Calculated properties

HSE06 predicts that Nb2C (space group P-3m1) (-3.6% uniaxial strain along [0001], other dimensions held) (remark: without LO-TO splitting) has a top zone-centre optical mode of 667 cm^-1.
MACE-MPA-0 (machine-learned potential) predicts that antiperovskite Sr3SnO (space group Pm-3m) (+1.2% biaxial strain in the (001) plane) (remark: without LO-TO splitting) has a top zone-centre optical mode of 231 cm^-1.
r²SCAN+rVV10 predicts that TiSnTe4 (space group P3m1) (+1.5% biaxial strain in the (0001) plane, other dimensions held) (remark: without LO-TO splitting) has a top zone-centre optical mode of 224 cm^-1.
r²SCAN+D3(BJ) predicts that Rb2AgInCl6 double perovskite (remark: without LO-TO splitting) has a top zone-centre optical mode of 305 cm^-1.
SevenNet-0 (machine-learned potential) predicts that ordered In0.25Ga0.5Al0.25As (space group Pmm2) (+1.6% biaxial strain in the (100) plane) (remark: without LO-TO splitting) has a top zone-centre optical mode of 315 cm^-1.
PBEsol predicts that Zn2ScAl3O8 (space group R-3m) (on the lattice of Zn2ScGa3O8) (remark: without LO-TO splitting) has a top zone-centre optical mode of 654 cm^-1.
PBEsol gives Cu1 In3 P2 Se2 (space group P-4m2) (remark: without LO-TO splitting) a top zone-centre optical mode of 322 cm^-1.
r²SCAN+rVV10 predicts that Te2 V1 (space group P-3m1) (remark: without LO-TO splitting) has a top zone-centre optical mode of 262 cm^-1.
HSE06 gives MgMn2Se2Te (space group Imm2) (remark: not the ground state; without LO-TO splitting) a top zone-centre optical mode of 270 cm^-1.
PBEsol gives ordered InAl0.5Ga0.5Se3 (space group P1) (at 8 GPa) (remark: without LO-TO splitting) a top zone-centre optical mode of 429 cm^-1.
r2SCAN gives β-V2N (space group P-31m) (remark: without LO-TO splitting) a top zone-centre optical mode of 672 cm^-1.
PBEsol gives ordered Cd0.8Hg0.2Se0.2Te0.8 (space group I-4) (+1.2% uniaxial strain along [110]) (remark: without LO-TO splitting) a top zone-centre optical mode of 173 cm^-1.
PBEsol predicts that Ge1 Hg1 S2 (space group P-3m1) (remark: without LO-TO splitting) has a top zone-centre optical mode of 392 cm^-1.
r2SCAN predicts that Cd1 Pb4 S3 Se2 (space group I4mm) (+1.5% biaxial strain in the (110) plane) (remark: without LO-TO splitting) has a top zone-centre optical mode of 219 cm^-1.
r2SCAN predicts that ordered Ga0.6Al0.4As0.2Sb0.8 (space group Imm2) (+1.5% uniaxial strain along [010], other dimensions held) (remark: without LO-TO splitting) has a top zone-centre optical mode of 340 cm^-1.
HSE06 gives ordered Mg0.5Zn0.5Se0.5S0.5 (space group P1) (remark: without LO-TO splitting) a top zone-centre optical mode of 351 cm^-1.
HSE06 gives Au1 Ga1 Hf1 (space group F-43m) (remark: without LO-TO splitting) a top zone-centre optical mode of 178 cm^-1.
rVV10 gives S1 Sb3 Sc1 Te5 (space group Pm) (remark: without LO-TO splitting) a top zone-centre optical mode of 217 cm^-1.
PBEsol predicts that AlLa (space group Pm-3m) (remark: without LO-TO splitting) has a top zone-centre optical mode of 199 cm^-1.
LDA gives TiNb2Mo (space group Fm-3m) (remark: without LO-TO splitting) a top zone-centre optical mode of 242 cm^-1.
r2SCAN predicts that La2InGa3Al4 (space group Amm2) (+0.8% uniaxial strain along [001]) (remark: without LO-TO splitting) has a top zone-centre optical mode of 285 cm^-1.
r2SCAN predicts that Be2 Cd1 S5 Zn2 (space group R3m) (at 8 GPa) (remark: without LO-TO splitting) has a top zone-centre optical mode of 679 cm^-1.
PBEsol gives Hf2 N3 Ti2 (space group I4/mmm) (remark: without LO-TO splitting) a top zone-centre optical mode of 711 cm^-1.
PBEsol gives Ga3 P1 Sb2 (space group P3m1) (remark: without LO-TO splitting) a top zone-centre optical mode of 339 cm^-1.
PET-OMat-S (machine-learned potential) predicts that Pb2SiGe2 (space group Cm) (remark: without LO-TO splitting) has a top zone-centre optical mode of 338 cm^-1.
SevenNet-0 (machine-learned potential) gives Ni4 Pd1 Sc1 (space group F-43m) (-1.5% uniaxial strain along [110]) (remark: without LO-TO splitting) a top zone-centre optical mode of 336 cm^-1.
r2SCAN gives Co1 Nb1 Pd1 (space group Imm2) (remark: without LO-TO splitting) a top zone-centre optical mode of 237 cm^-1.
HSE06 gives Hf1 Ni2 Si3 (space group P-4m2) (remark: without LO-TO splitting) a top zone-centre optical mode of 376 cm^-1.
PBEsol predicts that Mg1 Pb2 Se4 Sn1 (space group C2/m) (at 3 GPa) (remark: without LO-TO splitting) has a top zone-centre optical mode of 217 cm^-1.
PBEsol gives CoV (space group Pm-3m) (remark: without LO-TO splitting) a top zone-centre optical mode of 205 cm^-1.
r2SCAN predicts that Au2 Bi1 Na4 P1 (space group Amm2) (remark: without LO-TO splitting) has a top zone-centre optical mode of 314 cm^-1.
PBEsol gives Mo4 W5 (space group P-3m1) (+1.5% shear strain between [1-100] and [0001]) (remark: without LO-TO splitting) a top zone-centre optical mode of 256 cm^-1.